Computed values

Si-site Hf in β-Si3N4 (charge state 0, orientational average) was studied in PBEsol (partly with r²SCAN force constants) + T-matrix and Boltzmann transport (remark: the same calculation in r2SCAN missed its lab check; this method makes the pure crystal's conductivity far too high; a defect's relative effect may be much too large), where its defect concentration for a 10% reduction in lattice thermal conductivity at 300 K equals 1.6e+18 per cm³ and its defect concentration for a 50% reduction in lattice thermal conductivity at 300 K equals 3e+19 per cm³.
Within PBEsol (partly with r²SCAN force constants) + T-matrix and Boltzmann transport, C-site Mg in 4H-SiC (4H polytype, quasi-cubic C site, neutral charge state, Mg relaxed off-site into an interstitial–vacancy-like pair, directionally averaged) (remark: the same calculation in r2SCAN missed its lab check; from a small supercell, whose images affect the defect strongly) is found to have a defect concentration for a 10% reduction in lattice thermal conductivity at 300 K of 2e+18 per cm³ and a defect concentration for a 50% reduction in lattice thermal conductivity at 300 K of 3.4e+19 per cm³.
B-site Zn in BN (F-43m, #216) (q = +1, 2 unpaired spins, without phonon-carrier scattering) was studied in r²SCAN + T-matrix and Boltzmann transport (remark: this method missed its lab check on dopants that give free carriers; the defect's scattering is probably a little low; leaves out scattering by the defect's spin or reorientation; rough, as its spin state depends on the k-points; sensitive to a small gap between the defect's levels), where its defect concentration for a 10% reduction in lattice thermal conductivity at 300 K equals 2.5e+18 per cm³ and its defect concentration for a 50% reduction in lattice thermal conductivity at 300 K equals 4.9e+19 per cm³.
Within PBEsol (partly with r²SCAN force constants) + T-matrix and Boltzmann transport, the N interstitial in C (Fd-3m, #227) (neutral charge state with 1 unpaired electron) (remark: the same calculation in r2SCAN missed its lab check; leaves out scattering by the defect's spin or reorientation; from a small supercell, whose images affect the defect strongly) is found to have a defect concentration for a 10% reduction in lattice thermal conductivity at 300 K of 2.7e+18 per cm³ and a defect concentration for a 50% reduction in lattice thermal conductivity at 300 K of 4.1e+19 per cm³.
Within PBEsol (partly with r²SCAN force constants) + T-matrix and Boltzmann transport, interstitial Al in zinc-blende GaAs (F-43m) (charge +3, no free-carrier scattering) (remark: the same calculation in r2SCAN missed its lab check on dopants that give free carriers; the defect's scattering is probably a little low) is found to have a defect concentration for a 10% reduction in lattice thermal conductivity at 300 K of 1.2e+19 per cm³ and a defect concentration for a 50% reduction in lattice thermal conductivity at 300 K of 2.1e+20 per cm³.
Ga-site Mo in GaP (charge state -1, free-carrier scattering neglected) was studied in PBEsol (partly with r²SCAN force constants) + T-matrix and Boltzmann transport (remark: the same calculation in r2SCAN missed its lab check on dopants that give free carriers; the defect's scattering is probably a little low; from a small supercell, whose images affect the defect strongly), where its defect concentration for a 10% reduction in lattice thermal conductivity at 300 K equals 1.8e+19 per cm³ and its defect concentration for a 50% reduction in lattice thermal conductivity at 300 K equals 3e+20 per cm³.
Within HSE06 (partly with r²SCAN force constants) + T-matrix and Boltzmann transport, the O interstitial in AlSb (charge state -2, free-carrier scattering neglected) (remark: the same calculation in r2SCAN missed its lab check on dopants that give free carriers; the defect's scattering is probably a little low) is found to have a defect concentration for a 10% reduction in lattice thermal conductivity at 300 K of 1.8e+18 per cm³ and a defect concentration for a 50% reduction in lattice thermal conductivity at 300 K of 2.6e+19 per cm³.
Oxygen vacancies in GaInZnO4 (R3m, #160) (ordered configuration, O site (1 Zn, 3 In neighbors), charge state q = 0, isotropic average) was studied in HSE06 (partly with r²SCAN force constants) + T-matrix and Boltzmann transport (remark: the same calculation in r2SCAN missed its lab check; the real, disordered material conducts heat much less well; a lower structure may have been missed; this charge state may not be the stable one), where its defect concentration for a 10% reduction in lattice thermal conductivity at 300 K equals 1.4e+19 per cm³ and its defect concentration for a 50% reduction in lattice thermal conductivity at 300 K equals 3.9e+20 per cm³.
Ge-site Ni in zinc blende GeSi (F-43m, #216) (ordered approximant, zero net defect charge) was studied in r²SCAN + T-matrix and Boltzmann transport (remark: this method missed its lab check; rough, as its electronic state depends on the k-points; the real, disordered material conducts heat much less well), where its defect concentration for a 10% reduction in lattice thermal conductivity at 300 K equals 3.9e+17 per cm³ and its defect concentration for a 50% reduction in lattice thermal conductivity at 300 K equals 1.1e+19 per cm³.
Within PBEsol (partly with r²SCAN force constants) + T-matrix and Boltzmann transport, the F interstitial in ZnO (q = -1, without phonon-carrier scattering, orientational average) (remark: the same calculation in r2SCAN missed its lab check on dopants that give free carriers; the defect's scattering is probably a little low) is found to have a defect concentration for a 10% reduction in lattice thermal conductivity at 300 K of 3.6e+19 per cm³ and a defect concentration for a 50% reduction in lattice thermal conductivity at 300 K of 4.7e+20 per cm³.
Within HSE06 (partly with r²SCAN force constants) + T-matrix and Boltzmann transport, B-site W in cubic BAs (q = -1, W displaced from the lattice site on relaxation, similar to a vacancy–interstitial complex, without phonon–carrier scattering) (remark: the same calculation in r2SCAN missed its lab check on dopants that give free carriers; rough, as its electronic state depends on the k-points; rough, as it relaxed to another structure than r2SCAN's; that move may be an artifact of one k-point) is found to have a defect concentration for a 10% reduction in lattice thermal conductivity at 300 K of 1.4e+17 per cm³ and a defect concentration for a 50% reduction in lattice thermal conductivity at 300 K of 1.4e+18 per cm³.
Within r²SCAN + T-matrix and Boltzmann transport, a substitutional Sc dopant in Si (defect charge +1, Sc in a relaxed off-site position, scattering by free carriers excluded) (remark: this method missed its lab check on dopants that give free carriers; rough, as its electronic state depends on the k-points; rough, as an atom is too loosely held to be harmonic; sensitive to a small gap between the defect's levels) is found to have a defect concentration for a 10% reduction in lattice thermal conductivity at 300 K of 1.9e+18 per cm³ and a defect concentration for a 50% reduction in lattice thermal conductivity at 300 K of 3.7e+19 per cm³.
Within PBEsol (partly with r²SCAN force constants) + T-matrix and Boltzmann transport, Ga-site Ba in GaN (q = -1, without phonon-carrier scattering, orientational average) (remark: the same calculation in r2SCAN missed its lab check on dopants that give free carriers; the defect's scattering is probably a little low; from a small supercell, whose images affect the defect strongly) is found to have a defect concentration for a 10% reduction in lattice thermal conductivity at 300 K of 1.9e+18 per cm³ and a defect concentration for a 50% reduction in lattice thermal conductivity at 300 K of 4.1e+19 per cm³.
Within PBEsol (partly with r²SCAN force constants) + T-matrix and Boltzmann transport, In-site Sb in bixbyite In2O3 (Ia-3, #206) (indium site of S6 point symmetry, charge q = +2, scattering from mobile carriers omitted) (remark: the same calculation in r2SCAN missed its lab check on dopants that give free carriers; the defect's scattering is probably a little low) is found to have a defect concentration for a 10% reduction in lattice thermal conductivity at 300 K of 2.7e+20 per cm³.
Ga-site Zn in β-Ga2O3 (defect of charge -1 on a tetrahedral Ga site, directional average, phonon scattering by free carriers not included) was studied in PBEsol (partly with r²SCAN force constants) + T-matrix and Boltzmann transport (remark: the same calculation in r2SCAN missed its lab check on dopants that give free carriers; the defect's scattering is probably a little low), where its defect concentration for a 10% reduction in lattice thermal conductivity at 300 K equals 2.2e+20 per cm³.
Al-site Sb in AlN (q = -2, without phonon-carrier scattering, orientational average) was studied in r²SCAN + T-matrix and Boltzmann transport (remark: this method missed its lab check on dopants that give free carriers; the defect's scattering is probably a little low), where its defect concentration for a 10% reduction in lattice thermal conductivity at 300 K equals 1.3e+18 per cm³ and its defect concentration for a 50% reduction in lattice thermal conductivity at 300 K equals 2e+19 per cm³.